Simulation summary

orthorhombic Na2AuCoO4 [Amm2] was studied in r²SCAN+rVV10 (remark: not the ground state), where its formation energy per atom equals -1.2 eV/atom.
Within MS-B86bl, rhombohedral Rb4PtAs2 [R-3m] (remark: doubtful: it includes the strain energy of another functional's geometry) is found to have a formation energy per atom of -0.3 eV/atom.
The (100) surface of VNiSi [Pnma] (14.8 Å film) was studied in HSE06, where its workfunction equals 4.8 eV.
Within r2SCAN, a neutral vacant barium site (12-fold site) in tetragonal Ba3Ti2S7 [I4/mmm] (24-atom cell) is found to have a calculated HOMO-LUMO gap of 0.000 eV.
Ta6CuPd3 [Amm2] was studied in PET-MAD-S 1.6 (machine-learned potential), where its v_t (polycrystal) equals 1.828 km/s and its elastic Debye temperature θ_D equals 241.3 K.
the orthorhombic WTi3O8 (0 1 0) surface [Immm] (9.8 Å film) was studied in PBEsol (remark: doubtful), where its workfunction equals 4.9 eV.
Within HSE06, copper at the zinc position in tetragonal MgHg2Zn2Se5 [I-4m2] (1 in 10) is found to have a calculated largest gap near E_F of 0.690 eV, a calculated HOMO-LUMO gap of 0.341 eV, a net spin magnetic moment per cell of 1 Bohr magnetons and a largest local spin magnetic moment μ_spin of 0.425 Bohr magnetons.
monoclinic Co3NiB4 [Pm] was studied in PET-OMat-S (machine-learned potential), where its v_t (polycrystal) equals 4.250 km/s and its elastic Debye temperature θ_D equals 712.0 K.
Within vdW-DF2, the (100) surface of BaCaSb [P4/nmm] (12.3 Å film) is found to have a surface formation energy of 0.4 J m⁻².
the orthorhombic Ti7Rh (1 0 0) surface [Immm] (7.7 Å film) was studied in LDA, where its density of electronic states g(E) within roughly 0.2 eV on either side of the Fermi level equals 1.506 states/eV per atom.
rhombohedral Sr3Sn2GeF18 [R32] was studied in HSE06, where its formation energy per atom equals -3.2 eV/atom.
Within HSE06, monoclinic HCrO2 [Cc] is found to have a calculated largest gap near E_F of 4.569 eV, a calculated HOMO-LUMO gap of 4.569 eV and a largest local spin magnetic moment μ_spin of 2.585 Bohr magnetons. When HCrO2 (phase not stated) is measured, the optical gap is 3.0 eV (n-type inner layer of passive film on Cr, pH 8.5 buffer, photocurrent spectroscopy).